DFT results

## GeH<sub>4</sub> adsorbed on low-cristobalite SiO<sub>2</sub>(101) with a surface Si–CH<sub>3</sub> density of 4.9 nm⁻², coverage 0.61 per nm², intact
ωB97M-V//r2SCAN+rVV10 results
remark: not checked against measurements
adsorption energy (negative if bound): -0.21 eV

## zinc- and silicon-codoped wurtzite AlN, with 16.7% and 16.7% of cation sites occupied, respectively, (0001) film at -1% biaxial strain, one quasi-random Al32Zn8Si8N48 cell, single domain
r2SCAN+rVV10 results
remark: not checked against measurements
piezoelectric constant e33: 1.03 C/m²
piezoelectric constant e31: -0.60 C/m²
piezoelectric constant e15: -0.38 C/m²
piezoelectric constant e31,f of a clamped film: -0.87 C/m²

## adsorbed C atom on CoSi<sub>2</sub>(111) with Si termination, 2.0 C atoms/nm², most stable site
r2SCAN+rVV10 on rescaled rev-vdW-DF2 geometries results
remark: the same calculation in rev-vdW-DF2 missed its lab check on pure metals; the thin clean slab is slightly more stable with its upper planes slid
adsorption energy (C taken from gaseous CH4 minus 2 H2, negative if exothermic): 3.47 eV

## amorphous InGaZnO4, O atom (bonded to 2 Ga and 1 Zn; 2.97 Å from the defect) at interstitial H (charge -1; as H on metal; nearest metals Zn at 1.7 Å, Zn at 1.8 Å, Ga at 3.0 Å, Ga at 3.0 Å and Zn at 3.2 Å)
r²SCAN results
remark: not checked against measurements; a learned potential made the glass; usually not the lowest form at this charge; without the cell's charged background, about 0.2 eV higher per unit of positive charge; with the core hole its sign may differ
initial-state O 1s binding-energy shift (relative to its element's mean in the defect-free film): 0.41 eV
initial-state O 1s binding-energy shift (relative to the same atom without the defect): -0.02 eV

## gaseous SiOF2, name: difluorooxosilicon
binary-encounter-Bethe (BEB) theory on Hartree-Fock orbitals with an ωB97M-V threshold results
remark: not checked against measurements
electron energy at the peak of the ionization cross section: 104 eV

## otherwise H-saturated Si(110) surface, band of the bend of SiH bonded to three Si (4 modes per cell) at the reacting site before the step SiH3* → SiH* + H2(g) (at two bonded surface atoms (Ge-SiH3 and Ge-H)), 1.3 nm² cell
rev-vdW-DF2 results
remark: not checked against measurements
infrared intensity (per cell, field normal to the surface): 1.8 km/mol

## gas-phase reaction CoCl<sub>2</sub>(NH<sub>2</sub>)⁻ → CoCl(NH<sub>2</sub>) + Cl⁻
ωB97M-V//ωB97X-D3(BJ) results
remark: not checked against measurements
dissociation energy at 0 K: 2.16 eV

## gaseous W(CO)3(NCMe), name: (acetonitrile)tricarbonyltungsten
ωB97M-V//ωB97X-D3(BJ) results
remark: not checked against measurements
adiabatic ionization energy: 6.63 eV